DFT results

Pt6Ni5Al [C2/m] by EAM (force field) -> lowest zone-center optical phonon frequency (negative if imaginary) 55.42 cm⁻¹
Co<sub>2</sub>S<sub>2</sub>Sc<sub>7</sub> [Imm2] by PET-OMat-S (machine-learned potential) -> lowest zone-center optical phonon frequency (negative if imaginary) 97.32 cm⁻¹
BaAuSn [Imm2] by PET-OMat-S (machine-learned potential) -> lowest zone-center optical phonon frequency (negative if imaginary) 40.98 cm⁻¹
BaCa<sub>8</sub>Sr<sub>4</sub> [C2/m] by DFT-r2SCAN -> lowest zone-center optical phonon frequency (negative if imaginary) 28.05 cm⁻¹